DFT results

At the HSE06-D3(BJ)//r2SCAN+rVV10 level, the reaction O-Si(NMe2)3* + H2O → O-Si(NMe2)2(OH)* + HNMe2 (co-reactant's ligand exchange; following O-H* + Si(NMe2)4 → O-Si(NMe2)3* + HNMe2; the grafted Si is bonded to one O of the surface) on α-cristobalite SiO2(101) with 4.9 single silanols per nm² (1.63 nm² cell) (remark: r2SCAN+rVV10 missed its lab check on barriers) shows an activation barrier (from the adsorbed state) of 1.31 eV, a transition-state energy (relative to the separated reactants) of 0.61 eV and a reverse barrier (from the adsorbed products) of 1.43 eV.
According to HSE06-D3(BJ)//r2SCAN+rVV10, the etch step (*Si)(*SiH)2Si• + NF3(g) → (*Si)(*SiH)2SiF + NF2(g) (the dangling bond taking F from NF3) on (110) surface of silicon with every outermost atom terminated by a single hydrogen atom (1.25 nm² surface cell) (remark: this method missed its lab check on barriers; semilocal DFT tends to lower or remove radicals' barriers) has an activation barrier (from the adsorbed state) of 0.25 eV, a transition-state energy (relative to the separated reactants) of 0.15 eV, a reverse barrier (from the adsorbed products) of 3.43 eV and an overall barrier (largest rise from any state to a later one, desorption included) of 0.25 eV.
According to rev-vdW-DF2//r2SCAN+rVV10, the reaction H2Se(g) → SeH* + H* (dissociative adsorption) at neighbouring atoms of two dimers in one row (bare Ge and bare Ge) on clean Ge(001)-2×1 (2.56 nm² cell) (remark: r2SCAN+rVV10 missed its lab check on barriers) has an activation barrier (from the adsorbed state) of 0.10 eV, a transition-state energy (relative to the separated reactants) of -0.64 eV and a reverse barrier of 0.75 eV.
According to rev-vdW-DF2//r2SCAN+rVV10, the etch step (*N)3SiF + HF(g) + HF(g) → (*N)2SiF2 + *NH + HF(g) (HF breaking the Si-N back bond, with a second HF as the proton's relay) on NH2/NH-terminated a-Si3N4 (4.3 NH2 nm⁻², 4.3 NH nm⁻²) (at the silicon atom that originally has one 1.61 Å Si-F bond and 1.74, 1.74 and 1.75 Å Si-N bonds, losing the 1.74 Å bond, 1.16 nm² per cell) (remark: r2SCAN+rVV10 missed its lab check on barriers; a barrierless path may exist; a higher saddle may lie on the way; a lower path may exist; a proton is already shared or passed in the adsorbed state; its edge-sharing tetrahedra may be unusually reactive; one patch of a glass that a learned potential made; one site of one small amorphous model; the surface is metastable, as it has a lower form) has an activation barrier (from the adsorbed state) of 2.19 eV.